{"compound": "As2O3 (arsenic(III) oxide)", "space_group": "P21", "method": "r2SCAN+D4", "lowest optical vibration at Γ [cm⁻¹]": 32, "highest vibration at Γ, with the longitudinal shift [cm⁻¹]": 842, "least principal static permittivity": 5.12}
{"compound": "HgWS2", "space_group": "P-3m1", "method": "r2SCAN+rVV10", "theoretical least direct gap [eV]": 0.36, "theoretical band gap with spin-orbit coupling [eV]": 0.22}